First-principles data

We ran PBE0-D3(BJ) on r²SCAN+rVV10 geometries on the reaction Si-N + NH3 → Si-NH2 + H-N of one molecule with one Si-N bond in Si₂N₂O in non-crystalline form (bond selected as typical, Si–N distance 1.75 Å, first shell of 4 N for the attacked Si and 3 Si for the leaving N, Si–N–Si angles involving the bond 90°, 151°) (remark: not checked against measurements; a learned potential made the glass; other bonds change too) and found that its energy of the pre-reaction complex relative to the gas-phase molecule and the bare glass is 0.36 eV.